When the ZrAg₅(100) surface in C2/m, No. 12 (13.1 Å thick) is calculated with r²SCAN+SOC, the work function is 4.36 eV.
We ran DFT-r2SCAN on the (10-11) surface of Pd2Ni3 in R-3m (6.8 Å film) and found that its work function is 4.69 eV.
We ran DFT-r2SCAN on the (100) surface of Sr2Ca2Mg in I4/mmm (4.2 Å film) and found that its work function is 2.81 eV.
We ran DFT-HSE06 on a slab model of the (010) surface of Pt₅In (≈8-Å-thick layer, film plane {110} in the underlying cubic frame, outermost Pt exchanged for Au) and found that its work function is 4.92 eV.
When the Hf₃TaFe₄(110) surface in P4/mmm, No. 123 (6.5 Å thick) is calculated with DFT-r2SCAN, the work function is 4.47 eV.
When the FePd₂Zn(110) surface in P4/mmm, No. 123 (5.9 Å thick) is calculated with DFT-HSE06, the work function is 4.45 eV.
When the Sc₄HfNi₅(110) surface in P4/mmm, No. 123 (8.8 Å thick) is calculated with DFT-r2SCAN, the work function is 3.57 eV.
When the Ti₂TaMo₃(110) surface in P4mm, No. 99 (8.9 Å thick) is calculated with DFT-HSE06, the work function is 4.67 eV.
When the SrPt₂Si(112̄0) surface in P6₂22, No. 180 (7.2 Å thick) is calculated with DFT-PBEsol, the work function is 3.88 eV.
We ran PBEsol+SOC on the NbW(111) surface in Fd3̄m, No. 227 (14.8 Å thick) and found that its work function is 3.67 eV.
We ran DFT (LDA) on the Ag₈In₂Sn(001) surface in C2/m, No. 12 (12.7 Å thick) and found that its work function is 4.55 eV.
When the TiAg₄(100) surface in I4/m, No. 87 (6.4 Å thick) is calculated with vdW-DF-cx, the work function is 4.25 eV.
When a slab model of the (101̄1) surface of Au₃SnBi₃ (around 14 Å in thickness, indices relative to the ordered structure's axes, outermost Bi exchanged for Pb) is calculated with HSEsol, the work function is 3.80 eV.
We ran DFT (LDA) on the ZrTiAg(100) surface in I4mm, No. 107 (9.3 Å thick) and found that its work function is 3.74 eV.
We ran DFT-r2SCAN on a slab model of the (100) surface of MgHf₂Ni₂ (approximately 7 Å thick, indexed in the unit cell of the ordered structure) and found that its work function is 4.01 eV.
When the VMo₄(0001) surface in R3̄m, No. 166 (8.9 Å thick) is calculated with DFT-HSE06, the work function is 4.01 eV.
When a slab model of the (001) surface of Au₂Cu₃ (~15 Å thick, outermost Au replaced by Pd) is calculated with DFT-PBEsol, the work function is 4.73 eV.
When the Rh₂Pd₃(0001) surface in R3̄m, No. 166 (11.1 Å thick) is calculated with DFT-HSE06, the work function is 5.07 eV.
We ran DFT-r2SCAN on the AgAl(100) surface in P4/nmm, No. 129 (7.1 Å thick) and found that its work function is 4.03 eV.
When a vanadium dopant on a Ta site in a sheet of Ta₂CS₂ (1 in every 14 substituted) is calculated with DFT-r2SCAN (remark: doubtful), the work function is 5.55 eV.
We ran DFT-r2SCAN on the FeZn₂(001) surface in Cmcm, No. 63 (8.4 Å thick) and found that its work function is 4.66 eV.
We ran SOGGA on the RuCu(112̄0) surface in P6̄m2, No. 187 (7.8 Å thick) and found that its work function is 4.52 eV.
We ran HSE12s on the (11-20) surface of ZrV3C4 in R-3m (4.5 Å film) and found that its work function is 4.08 eV.
When the Rb₂NaMnH₆(112̄0) surface in P3̄m1, No. 164 (11.9 Å thick) is calculated with rev-vdW-DF2, the work function is 2.24 eV.